Computed values

formula, symmetry, system, method, remark, result
Pd2Sn2Te5Se3, P1, -, r2SCAN meta-GGA, -, N(E) within ~0.4 eV of E_F 0.489 states/eV per atom
Sc4TiN5, I4/mmm, "(110) surface, 8.8 Å film", DFT (PBEsol), -, theoretical E_g 0.0 eV
Ga2TeSe, P-6m2, "neutral Se vacancy, 32-atom cell, from the pure elements", rev-vdW-DF2, "doubtful: the cell, or its vacuum, may be too small for this result", ΔE_f 2.8 eV
Ca3Au2Zn9, C2/m, "neutral Au on the Ca site (next to 2 Au and 14 Zn), 28-atom cell, from the pure elements", MACE-MPA-0 (machine-learned potential), -, ΔE_f 1.5 eV
Mg3Al13, Amm2, "Mn atom occupying a Mg lattice site (next to 10 Al and 2 Mg), 1 in 6", HSE12, -, N(E) within ~0.4 eV of E_F 0.299 states/eV per atom; spin polarization near E_F 2.21 %; total spin magnetic moment of the cell 3.867 μ_B; largest on-site spin moment 4.290 μ_B
NiTaO4, I4_1md, "(110) surface, 9.3 Å film", SOGGA, -, electron affinity χ 6.9 eV
ZnGa2Po3Te, Cm, -, PET-MAD-S 1.6 (machine-learned potential), -, cell volume per atom 32 Å3/atom
Sr2TeH2, I4/mmm, "I atom occupying a Te lattice site, 1 in 9", DFT (PBEsol), -, ΔE_sub 0.5 eV
MgPt2Ga, I4/mmm, "neutral Mg-site vacancy, 32-atom cell, from the pure elements", optB88-vdW, doubtful: it includes the strain energy of another functional's geometry, ΔE_f 1.5 eV
La3Y2ScO6, C2/m, -, AM05, -, theoretical E_g 0.0 eV
Hf3Zr3GaBi2, P-62m, "(10-10) surface, 13.2 Å film", DFT (PBEsol), -, workfunction 3.7 eV
MoInO4, Cmmm, "(010) surface, 6.8 Å film", HSE06 hybrid DFT, doubtful: it includes the strain energy of another functional's geometry, surface energy σ 0.7 J/m²
Zr2Ta3Ir, P6_3/mmc, "(10-10) surface, 14.3 Å film", r2SCAN meta-GGA, -, surface energy σ 2.5 J/m²
Sc3Cu2Al, P4/mmm, "neutral Sc-site vacancy (8-fold site), 24-atom cell", r2SCAN-L, -, N(E) within ~0.4 eV of E_F 0.700 states/eV per atom
ScPtAl, Pnma, "(001) surface, 7.5 Å film", HSE12s+SOC, -, N(E) within ~0.2 eV of E_F 0.450 states/eV per atom
MgCu2Zn4, R-3m, "(0001) surface, 12.4 Å film", HSE06 hybrid DFT, -, workfunction 3.8 eV